DFT results

Formula; Theory; Remark; Segregation energy, E_seg, with respect to the most stable bulk site in Ir (negative for attraction) [eV]
B diffusion along the Σ11 [1-10] symmetric tilt boundary with a (113) boundary plane in fcc Ir; r2SCAN; this method missed its lab check; -1.12